Q: What does r²SCAN give for neutral interstitial tellurium in La4AsTe7 (space group P-4m2, #115) (vs. pure elements, 24 atoms/cell)?
A: The defect formation enthalpy ΔH_f is 3.7 eV.

Q: What does LDA give for a neutral oxygen vacancy (5-fold site) in MgSnO2 (space group Aem2, #39) (vs. pure elements, 32 atoms/cell) (remark: doubtful: it includes the strain energy of another functional's geometry)?
A: The defect formation enthalpy ΔH_f is 6.0 eV.

Q: What does r²SCAN give for a neutral manganese vacancy in Ta2Mn (space group I4/mmm, #139) (in the tantalum-rich limit, using a cell of 27 atoms)?
A: The defect formation enthalpy ΔH_f is 1.9 eV.

Task: estimate the PBEsol result for a neutral strontium vacancy in SrFe2PAs (space group I4mm, #107) (vs. pure elements, 25 atoms/cell).
Answer: defect formation enthalpy ΔH_f 3.2 eV

Q: What does r²SCAN give for a neutral silver-on-tin antisite defect in Ag4Sn3Se8 (space group R-3m, #166) (vs. pure elements, 30 atoms/cell)?
A: The defect formation enthalpy ΔH_f is 1.2 eV.

Task: estimate the PBEsol result for neutral interstitial silver in NaAg2SbBr6 (space group R3, #146) (vs. pure elements, 30 atoms/cell).
Answer: defect formation enthalpy ΔH_f 1.7 eV

Task: estimate the rVV10 result for neutral interstitial copper in ordered HfSe1.5Te0.5 (space group Cm, #8) (vs. pure elements, 36 atoms/cell).
Answer: defect formation enthalpy ΔH_f 0.7 eV

Q: What does SevenNet-0+D3(BJ) (machine-learned potential) give for neutral interstitial tin in ZrSnS3Se (space group Pmn2_1, #31) (vs. pure elements, 24 atoms/cell) (remark: doubtful: the cells may differ in a second way, such as a distortion that only some of them made, so their differences needn't come from the stated change)?
A: The defect formation enthalpy ΔH_f is 0.2 eV.

Task: estimate the HSE06 result for a neutral O interstitial in LaZrNO2 (space group Pnma) (40-atom cell, from the pure elements).
Answer: defect formation enthalpy ΔH_f -1.0 eV

Q: What does r2SCAN+rVV10 give for a neutral tellurium-on-selenium antisite defect (site 3 of 6) in NbW3Se6Te2 (space group Pm, #6) (vs. pure elements, 24 atoms/cell)?
A: The defect formation enthalpy ΔH_f is 0.7 eV.

Q: What does optPBE-vdW give for a neutral oxygen vacancy (3-fold site) in CdSnWO6 (space group P4_2nm, #102) (vs. pure elements, 36 atoms/cell)?
A: The defect formation enthalpy ΔH_f is 3.2 eV.

Task: estimate the optB88-vdW result for a neutral aluminum vacancy (next to 6 Al, 2 Au and 2 Pd) in PdAu2Al6 (space group C2/m, #12) (vs. pure elements, 45 atoms/cell) (remark: doubtful: it includes the strain energy of another functional's geometry).
Answer: defect formation enthalpy ΔH_f 1.9 eV

Task: estimate the r²SCAN result for a neutral In vacancy (site 1 of 2) in RbScIn2Cl6 (space group R3) (30-atom cell, from the pure elements) (remark: doubtful: it includes the strain energy of another functional's geometry).
Answer: defect formation enthalpy ΔH_f 0.5 eV

Q: What does PBEsol give for a neutral scandium vacancy (next to 3 Pd, 4 Pt and 1 Rh) in Sc4RhPt2Pd (space group R-3m, #166) (vs. pure elements, 32 atoms/cell)?
A: The defect formation enthalpy ΔH_f is 2.8 eV.

Task: estimate the PBEsol result for a neutral V vacancy (site 1 of 4) in HfV8Mo3 (space group P3m1) (36-atom cell, from the pure elements).
Answer: defect formation enthalpy ΔH_f 2.7 eV

Task: estimate the PET-OMat-S (machine-learned potential) result for a neutral sulfur-on-titanium antisite defect (next to 6 S) in Ti2Pt3S5Se5 (space group P3m1, #156) (vs. pure elements, 45 atoms/cell) (remark: doubtful: it includes the strain energy of another functional's geometry).
Answer: defect formation enthalpy ΔH_f 5.2 eV

Q: What does HSE06 give for neutral interstitial nitrogen in TiAl7 (space group P2/m, #10) (in the titanium-rich limit, using a cell of 32 atoms) (remark: doubtful: it includes the strain energy of another functional's geometry)?
A: The defect formation enthalpy ΔH_f is -0.6 eV.

Q: What does LDA give for neutral interstitial tellurium in Li2PdTeO6 (space group R3, #146) (vs. pure elements, 40 atoms/cell) (remark: doubtful: it includes the strain energy of another functional's geometry)?
A: The defect formation enthalpy ΔH_f is 1.2 eV.

Task: estimate the PET-OMat-S (machine-learned potential) result for a neutral S vacancy (next to 3 Li, 2 Mn and 1 Sc) in Li2ScMnS4 (space group P2/m) (32-atom cell, from the pure elements).
Answer: defect formation enthalpy ΔH_f 1.2 eV

Q: What does r²SCAN give for a neutral aluminum vacancy (site 2 of 3) in MoRu4Al3 (space group P4/mmm, #123) (vs. pure elements, 32 atoms/cell)?
A: The defect formation enthalpy ΔH_f is 4.6 eV.

Task: estimate the PET-OMAD-S (machine-learned potential) result for a neutral P vacancy in CaMgP (space group I4/mmm) (30-atom cell, from the pure elements).
Answer: defect formation enthalpy ΔH_f 3.3 eV

Task: estimate the PBEsol result for a neutral oxygen vacancy in ZnInNO (space group Pmc2_1, #26) (vs. pure elements, 32 atoms/cell).
Answer: defect formation enthalpy ΔH_f 3.6 eV

Task: estimate the PBEsol result for a neutral silver vacancy (site 2 of 3) in Ca2Ag4Zn3Al (space group P-4m2, #115) (vs. pure elements, 30 atoms/cell) (remark: doubtful: it relaxed to a cell whose proportions differ from the given one's by over 8%).
Answer: defect formation enthalpy ΔH_f 0.9 eV

Q: What does HSE06 give for a neutral titanium vacancy (site 3 of 3) in Ti7TaC4 (space group R3m, #160) (vs. pure elements, 24 atoms/cell) (remark: doubtful: it includes the strain energy of another functional's geometry)?
A: The defect formation enthalpy ΔH_f is 4.9 eV.

Q: What does LDA give for neutral interstitial potassium in CsKSiH6 (space group F-43m, #216) (vs. pure elements, 72 atoms/cell) (remark: doubtful: it includes the strain energy of another functional's geometry)?
A: The defect formation enthalpy ΔH_f is 0.1 eV.

Task: estimate the HSE06 result for a neutral W vacancy in HfWCr4 (space group F-43m) (24-atom cell, from the pure elements) (remark: doubtful: it includes the strain energy of another functional's geometry).
Answer: defect formation enthalpy ΔH_f 4.7 eV

Q: What does mBEEF give for a neutral scandium-on-indium antisite defect (site 3 of 3) in ScIn6GaN8 (space group C2/m, #12) (vs. pure elements, 32 atoms/cell) (remark: doubtful: it includes the strain energy of another functional's geometry)?
A: The defect formation enthalpy ΔH_f is -4.5 eV.

Task: estimate the AM05 result for a neutral cadmium vacancy (site 1 of 5) in Cd5ZnS3Se3 (space group Pm, #6) (vs. pure elements, 24 atoms/cell) (remark: doubtful: it includes the strain energy of another functional's geometry).
Answer: defect formation enthalpy ΔH_f 3.5 eV

Q: What does HSE06 give for a neutral nickel vacancy in CoPtNiSi6 (space group P3m1, #156) (vs. pure elements, 36 atoms/cell) (remark: doubtful: it includes the strain energy of another functional's geometry)?
A: The defect formation enthalpy ΔH_f is 3.1 eV.

Task: estimate the rSCAN result for a neutral Hf-on-Nb antisite in Hf3NbC2Si2 (space group P3m1) (32-atom cell, from the pure elements) (remark: doubtful: it includes the strain energy of another functional's geometry).
Answer: defect formation enthalpy ΔH_f -0.6 eV

Task: estimate the MACE-MPA-0+D3(BJ) (machine-learned potential) result for a neutral sulfur vacancy (site 7 of 7) in WMo3S7Te (space group Pm, #6) (vs. pure elements, 24 atoms/cell).
Answer: defect formation enthalpy ΔH_f 3.1 eV

Task: estimate the SevenNet-0 (machine-learned potential) result for neutral interstitial boron in Ti6NO2 (space group P-31m, #162) (vs. pure elements, 27 atoms/cell).
Answer: defect formation enthalpy ΔH_f -0.2 eV